Task: estimate the HSE06 result for the complex formed by a lanthanum-for-hafnium substitution and a scandium-for-hafnium substitution (La_Hf–Sc_Hf) in ordered Hf0.5Zr0.5O2 (space group Pc) (polar orthorhombic phase, Hf and Zr in alternate (001) planes, charge -1, spin 1/2, about C1 symmetry, nucleus: O with 2 Hf at 2.05 to 2.15 Å and 1 Zr at 2.15 Å, 4.55 Å from the atom with the most spin) (remark: this charge is never the stable one).
Answer: ¹⁷O Fermi contact term -4.18 MHz, axial component of the ¹⁷O hyperfine tensor, (A∥ − A_iso)/2 -4.15 MHz, ¹⁷O nuclear quadrupole coupling e²Qq/h 1.58 MHz, quadrupolar asymmetry parameter η_Q 0.52, N↑ − N↓ in the atom's Voronoi cell 0.023 electrons and integrated s spin density inside the atomic PAW sphere 0.001 electrons

Q: What does RPBE//r²SCAN+rVV10 give for the ligand transfer F* + Hacac → acac* + HF, which hands acac to a top Al atom (originally bonded to 5 F) on amorphous AlF3 (a-AlF3) (1.39 nm² surface cell) (remark: r2SCAN+rVV10 missed its lab check on barriers; a higher saddle may lie on the way; a lower path may exist; one site of one small amorphous model; the barrier may be largely the molecule's release from another site)?
A: The E(TS) − E(adsorbed state) is 1.24 eV, the transition-state energy vs. reactants at infinite separation is 0.22 eV and the reverse barrier from the adsorbed products is 0.46 eV.

Task: estimate the DD-RSH-CAM result for a tungsten-for-carbon substitution (W_C) in orthorhombic silicon carbodiimide nitride (space group Aea2) (remark: spin-orbit coupling matters here, and is left out; less sure for a partly filled d or f shell).
Answer: charge-state transition level (2+/+) referenced to the VBM 2.47 eV, charge-state transition level (2+/+) under the CBM 4.99 eV, charge-state transition level (+/-) referenced to the VBM 3.63 eV, charge-state transition level (+/-) under the CBM 3.83 eV, charge-state transition level (-/2-) referenced to the VBM 5.32 eV and charge-state transition level (-/2-) under the CBM 2.14 eV

Q: What does r²SCAN+rVV10 give for initially unpassivated rhodium (111) surface with oxygen adsorbed to an areal density of 1.3 atoms/nm² (0.75 nm² surface cell) (remark: its electronic state is in doubt; r2SCAN+rVV10's magnetism here may be an artefact)?
A: The average net Bader charge of O adatoms in fcc hollows, each bound to 3 Rh is -0.79 e and the mean length of the bonds from added O in a face-centred cubic (fcc) hollow to its 3 Rh neighbours is 1.978 angstrom.

Q: What does transition-state theory on RPBE with r²SCAN+rVV10's prefactor give for the Rh monomer at an A step (square microfacet) on Au(111) (remark: the same calculation in r2SCAN+rVV10 missed its lab check on barriers; the adatom is metastable, as it's lower once it enters or rearranges the surface)?
A: The rate constant k(25 °C) per path for hops along the step's lower edge is 11 s⁻¹, the rate constant k(100 °C) per path for hops along the step's lower edge is 2300 s⁻¹, the rate constant k(250 °C) per path for hops along the step's lower edge is 1e+06 s⁻¹ and the rate constant k(400 °C) per path for hops along the step's lower edge is 3e+07 s⁻¹.

Q: What does r²SCAN+rVV10 give for a shorted parallel-plate capacitor made of (0001)-oriented WZ Zn0.67Mg0.33O and (001)-oriented, aluminum-terminated NiAl electrodes (t = 8 cation planes, ordered alloy with the scarcer cation in zigzag chains, NiAl (CsCl structure) with in-plane lattice set to the film's, uniformly polarized) (remark: this method missed its lab check; an interface reacted; sensitive to the k-mesh; carriers spilled into the film in r2SCAN+rVV10, so barriers and fields reflect a pinned band edge, not the interface; includes any change in the interface's bonding)?
A: The change in electron Schottky barrier height on polarization reversal (P away from minus toward the electrode) is -0.44 eV and the effective screening length λ_eff is -0.023 angstrom.

Q: What does transition-state theory with Eckart tunneling on PBE0-D3(BJ)//ωB97X-D3(BJ) give for Al(C2H5)3 + PH3 → Al(C2H5)2(PH2) + C2H6 (gas-phase protonolysis) (remark: the same calculation in ωB97M-V missed its lab check on rates)?
A: The log10 of the high-pressure-limit rate constant (cm³ molecule⁻¹ s⁻¹) at 100 °C is -20.9, the log10 of the high-pressure-limit rate constant (cm³ molecule⁻¹ s⁻¹) at 200 °C is -19.4, the log10 of the high-pressure-limit rate constant (cm³ molecule⁻¹ s⁻¹) at 300 °C is -18.4 and the log10 of the high-pressure-limit rate constant (cm³ molecule⁻¹ s⁻¹) at 400 °C is -17.6.

Task: estimate the HSE06 on r²SCAN geometries result for an O atom (bonded to 3 In; 3.80 Å from the defect) at an O vacancy (charge 0; the missing O was bonded to 3 In; nearest metals In at 1.8 Å, In at 1.9 Å, In at 2.4 Å, Zn at 3.0 Å and In at 3.8 Å) in amorphous In-Zn oxide (In:Zn = 5:1) (remark: such values missed their lab check; a learned potential made the glass).
Answer: oxygen-17 quadrupolar coupling C_Q 3.11 MHz

Task: estimate the TASK on r²SCAN geometries result for SnO2:I (P42/mnm, 2.08% of the O sublattice, [I] = 1.1×10²¹ cm⁻³) (neutral dopant superlattice, lattice fixed at the undoped r2SCAN value, C_s site, without SOC) (remark: not checked against measurements; another form is close in energy, and other methods may prefer it).
Answer: calculated average in-gap impurity band energy relative to the VBM 0.29 eV, calculated low-energy edge of the impurity band in the forbidden gap, measured from the VB top 0.14 eV, calculated E_top − E_VBM for the impurity band in the gap 0.44 eV, fractional occupation of the impurity band in the band gap 100 %, in-gap IB weight on I 26 % and combined contribution of the sites adjacent to the I dopant to the in-gap defect band 4 %

Task: estimate the r²SCAN with a full core hole result for an O atom (neighbours Ga at 1.81 Å (which has 4 O), Zn at 1.93 Å (4 O), Zn at 1.93 Å (4 O)) in amorphous Ga-Zn mixed oxide with a molar Ga-to-Zn ratio of 2:1 (pristine, quenched model 6, 1 eV broadening, energies calibrated against the measured ZnO peak) (remark: such values missed their lab check; a learned potential made the glass).
Answer: onset energy of the oxygen K-edge NEXAFS spectrum at the 0.25 Mb level 532.22 eV, O K-edge absorption centroid position in the 528–548 eV window 538.55 eV, X-ray absorption peak energy E_p (O K edge, 1st of 2 peaks) 535.0 eV and E_peak (O K-edge XAS, 2nd of 2 peaks) 541.2 eV

Q: What does HSE06 on r²SCAN geometries give for an O atom (bonded to 2 Ga; 3.31 Å from the defect) at an O vacancy holding one H (charge -1; as H on metal; the missing O was bonded to 3 Ga; nearest metals Ga at 1.4 Å, Ga at 1.7 Å, Ga at 2.1 Å, Ga at 3.1 Å and Ga at 3.5 Å) in am-Ga2O3 (remark: such values missed their lab check; a learned potential made the glass; metals trap two of the electrons)?
A: The oxygen-17 quadrupolar coupling C_Q is -5.03 MHz.

Q: What does r²SCAN ΔSCF on r²SCAN+rVV10 geometries give for an N atom (in C10H31N5Ta; bonded to 2 C and Ta, and to Ga of the surface) of reacted Ta(NMe2)5 (turned into C10H31N5Ta (with H from the slab, on Ga and O)) on amorphous InGaZnO4 with 6.9 OH per nm² (coverage 0.86 per nm²) (remark: not checked against measurements; one small patch, and a learned potential made the glass; the surface is metastable, as it has a lower form; other products may be lower)?
A: The N 1s BE shift, ref. N bonded to 2 C and Ta in gaseous Ta(NMe2)5, averaged over 5 such atoms is 0.53 eV, the initial-state part of the N 1s shift relative to N bonded to 2 C and Ta in gaseous Ta(NMe2)5, a mean over 5 such atoms is 1.38 eV and the final-state effect in the N 1s core-level binding energy shift with respect to N coordinated to 2 C and Ta in gas-phase PDMAT, averaged over 5 such atoms is -0.85 eV.

Task: estimate the r²SCAN result for c-SrTiO3:Cl (Pm-3m) with Cl_O on 2.08% of O sites, 1.0×10²¹ cm⁻³ (periodic array of neutral dopants, at the undoped r2SCAN lattice, site symmetry 4/mmm) (remark: not checked against measurements; forms that distort the whole host were lower).
Answer: mean nearest-neighbour distance of chlorine 2.282 angstrom, shift of Cl away from its nominal lattice site 0.00 angstrom and mean undoped-host bond length at the substitution site 1.953 angstrom

Task: estimate the r²SCAN on HSE06 geometries result for the complex formed by a lutetium-for-hafnium substitution and a niobium-for-hafnium substitution (Lu_Hf–Nb_Hf) in monoclinic hafnium dioxide (charge -1, spin 1/2, about C1 symmetry, nucleus: Hf with 7 O at 2.06 to 2.25 Å, 3.44 Å from the atom with the most spin).
Answer: N↑ − N↓ in the atom's Voronoi cell 0.006 electrons

Task: estimate the HISS result for Ti on Hf's site in HfSiO4 (space group I41/amd) (net spin 1 μB at charge +1 and 0 μB at charge 0) (remark: the carrier changes its orbital on the way; from an extrapolated curve; such barriers missed their lab check, and real ones can be far lower).
Answer: classical thermal barrier for hole capture from the 1D configuration-coordinate model, starting charge state 0 0.18 eV and Marcus barrier height for hole trapping at the defect with charge 0 0.17 eV

Q: What does r²SCAN ΔSCF on r²SCAN+rVV10 geometries give for a C atom (bonded to O and 2 C; one of 2 alike) of intact adsorbed hexafluoroacetylacetone (enol) on F-terminated amorphous Al2O3 (7.2 F nm⁻²) (θ = 0.90 nm⁻²) (remark: not checked against measurements; one small patch, and a learned potential made the glass; the surface is metastable, as it has a lower form; less sure, as electrons probably drifted into a level that the hole pulls down)?
A: The core-level C 1s binding-energy shift (relative to C bonded to O and 2 C in gaseous Hhfac, a mean over 2 such atoms) is 0.11 eV and the final-state (screening) part of the C 1s shift (relative to C bonded to O and 2 C in gaseous Hhfac, a mean over 2 such atoms) is -1.16 eV.

Q: What does r²SCAN give for ZnTe (F-43m) with Li on 1.56% of the Zn sites (2.8×10²⁰ cm⁻³) (periodic array of neutral dopants, at the undoped r2SCAN+rVV10 lattice, no spin-orbit coupling) (remark: the same calculation in HSE06 missed its lab check)?
A: The calculated shift in band-gap energy when the undoped host is given as many holes, balanced by a uniform negative background charge is 0.005 eV, the increase in the optical gap ΔE_g,opt (undoped host, equal hole density in jellium) is 0.203 eV, the m*_h,opt of the undoped host at matched carrier density with jellium compensation is 0.510 m_e and the unscreened plasmon energy of the undoped host at matched hole density in a homogeneous neutralizing background is 0.867 eV.

Task: estimate the r²SCAN result for cubic copper (space group Fm-3m) (pure shear stress on the (111) plane in the [1-10] direction).
Answer: small-strain shear modulus 38 GPa

Q: What does optB88-vdW//rev-vdW-DF2 give for the reaction SiH2I2* → SiHI2* + H* on Ru/Si-terminated CsCl-type RuSi(110) precovered with 5.1 I per nm² (0.97 nm² cell) (remark: the same calculation in rev-vdW-DF2 missed its lab check on clean surfaces' barriers; the layer rearranges into a higher form than its reference, and a lower one may exist)?
A: The activation energy of the reverse reaction from the separately adsorbed products is 0.63 eV.

Task: estimate the harmonic transition-state theory on RPBE//rev-vdW-DF2 result for the reaction Ir(EtCp)(cod)* → Ir(cod)* + (EtCp)* on Ir(211) (cod: 1,5-cyclooctadiene) (remark: an adsorbate's ring lies on the surface, and has nearly left its metal).
Answer: base-10 logarithm of the forward reaction rate constant in s⁻¹ at 200 °C 12.1, base-10 logarithm of the forward reaction rate constant in s⁻¹ at 300 °C 12.4 and base-10 logarithm of the forward reaction rate constant in s⁻¹ at 400 °C 12.7

Q: What does rev-vdW-DF2 give for a bilayer of GaSe-type Ga2SSe (Se-Ga-Ga-S from the bottom) on SnS2 sliding from AbC AccA to AbC BaaB stacking (sites lettered from the bottom, anions in capitals, strained to a common lattice) (remark: not checked against measurements; sensitive to the choice of valence shells)?
A: The interlayer binding energy (in AbC AccA stacking) is 16.78 meV/Å², the interlayer sliding barrier for sliding away from AbC AccA stacking is 19.65 meV per unit cell, the ΔE_slide/A out of AbC AccA stacking is 1.671 meV/Å^2, the ΔE_s per unit cell, starting from AbC BaaB stacking is 10.92 meV per unit cell and the τ_max out of AbC AccA stacking is 357 MPa.

Q: What does ωB97M-V//ωB97X-D3(BJ) give for the gas-phase dissociative ionization e⁻ + Hf(OMe)4(SMe2) → Hf(OMe)3(SMe2) + OCH3⁺ (rearranged) + 2 e⁻ (remark: not checked against measurements)?
A: The thermochemical threshold at 0 K is 12.30 eV.

Task: estimate the r²SCAN with half a core hole result for an O atom (neighbours Zn at 2.10 Å (which has 5 O), In at 2.20 Å (5 O), In at 2.27 Å (5 O), In at 2.33 Å (6 O); 2.66 Å from the defect) at an O vacancy (charge +2; the missing O was bonded to 2 In and 2 Zn; nearest metals Zn at 2.5 Å, Zn at 2.5 Å, In at 2.5 Å, In at 3.0 Å and Zn at 3.1 Å) in non-crystalline In–Ga–Zn oxide with [In]:[Ga]:[Zn] = 2:1:3 (broadened by 1 eV, energy scale aligned to the experimental peak of ZnO) (remark: such values missed their lab check; a learned potential made the glass).
Answer: onset energy of the oxygen K-edge NEXAFS spectrum at the 0.25 Mb level 530.97 eV, O K-edge absorption centroid position in the 528–548 eV window 537.89 eV, X-ray absorption peak energy E_p (O K edge, 1st of 3 peaks) 533.0 eV, E_peak (O K-edge XAS, 2nd of 3 peaks) 537.9 eV and O K-edge XANES peak position (peak 3 of 3) 546.4 eV

Q: What does r²SCAN+rVV10 on r²SCAN geometries give for cleavage fracture on a (100) plane decorated with Cr_Ti substitutional defects in cubic titanium(III) nitride (space group Fm-3m) (areal density of Cr 2.79 per nm² (1 every 4 planar primitive cells), neutral cell, cut across a 2.12 Å interlayer gap, mixed Ti/N termination on each face) (remark: not checked against measurements)?
A: The change in relaxed cleavage energy per chromium atom (energy of segregation from the crystal to the cleaved surface, negative means embrittlement) is -0.16 eV, the relative change in relaxed work of separation with respect to the pure crystal is -2.0 % and the Griffith work of fracture after relaxation (both fracture surfaces together) is 3.51 J/m^2.